Simulation summary

Calculations on the tin–indium complex (Sn(Ga)–In(Ga)) in monoclinic gallium oxide (charge +1, on the Ga site with 6 O at 1.94 to 2.07 Å, atom: Sn with 6 O at 2.01 to 2.11 Å, part of the defect) with r2SCAN meta-GGA yield a QTAIM atomic charge of Sn in the ground state of 2.55 e.
With LAK on r2SCAN geometries, we obtain for an In atom (bonded to 5 O at 2.08 to 2.26 Å) in amorphous indium-zinc oxide (1:1 In:Zn) (defect-free quenched configuration #6) (remark: such values missed their lab check, which had only other elements; a learned potential made the glass; the sign means little, as η is near 1) a ¹¹⁵In C_Q of -140 MHz.
With r2SCAN on HSE06 geometries, we obtain for the titanium–aluminum complex (Ti(Hf)–Al(Zr)) in ordered Hf0.5Zr0.5O2 [No. 7] (polar orthorhombic phase, Hf and Zr in alternate (001) planes, charge -2, spin 1/2, about C1 symmetry, nucleus: Ti with 6 O at 2.02 to 2.20 Å, part of the defect and with the most spin) (remark: not checked against measurements) an e²qQ/h of ⁴⁷Ti of 44.9 MHz.
With PBEsol ΔSCF on r2SCAN+rVV10 geometries, we obtain for a surface Pt atom (bonded to 9 Pt, and to C of the adsorbate; 0.3 Å above the adsorbate-free surface's top heavy atom) beside the adsorbed product of the step SiMe3* → SiMe2* + Me* (earlier: SiMe3(NMe2) dissociates at its bond to NMe2) on Pt(111) (clean surface) (0.94 nm⁻² coverage) (remark: its lab check passed, but had no case like this; the program warned about the relaxation's electronic state; the product may have lower forms) a binding energy of the Pt 4f7/2 photoemission line (zero at the Fermi level, calibrated using one measured line) of 71.43 eV and a Pt 4f7/2 CLS relative to the substrate component of 0.37 eV.
Calculations on a platinum interstitial (Pt(i)) in ordered Mg0.75Cd0.25Te [No. 215] (ordered alloy) with HSE06 hybrid DFT (remark: a lower state may be missing; this method missed its lab check) yield a minimum stable charge state of 0.00 e.
Calculations on a Ga atom (bonded to 4 O; 2.22 Å from the defect) at interstitial H (charge -1; as a hydroxyl; nearest metals Ga at 2.2 Å, Zn at 2.4 Å, Zn at 2.5 Å, Ga at 2.5 Å and Zn at 2.6 Å) in amorphous In-Ga-Zn-O (In:Ga:Zn = 1:2:1) with r2SCAN meta-GGA (remark: not checked against measurements; a learned potential made the glass; metals trap two of the electrons, and in HSE06 such forms are almost never as stable as charge +1; includes a lasting rearrangement of the glass; without the cell's charged background, about 0.2 eV higher per unit of positive charge; with the core hole its sign may differ) yield an initial-state Ga 1s core-level shift (CLS) from the mean Ga binding energy in the defect-free film of 0.02 eV and an initial-state ΔBE(Ga 1s) vs. the same atom without the defect of 0.02 eV.
With rev-vdW-DF2, we obtain for an ordered monolayer of the carboxylic acid C12H24O2 (R-COOH → RCOO* + ½ H2, R = undecyl) on unmodified NiAl (110) surface (4.33 molecules/nm², 1 per cell) (remark: this kind of calculation missed its lab check) a z_max(molecules) − z_max(uncoated surface), excluding H atoms of 13.9 angstrom.
Calculations on H3PO4-assisted hydrolysis of the Si–O bond in Si(OH)3-OHf(OH)3 (hafnium silicate cluster model) in aqueous solution (3 additional explicit water molecules, 1 M etchant, associative mechanism) with ωB97M-V/SMD//B3LYP-D4 (remark: this method missed its lab check; the metal has fewer neighbors than in many solids, so may react far more easily than its film; the metal may hold too few waters; forms with a further bridge, which can be much lower, were left out) yield a log₁₀(k_TST/s⁻¹) per bond (25 °C, [etchant] = 1 M) of -1.5.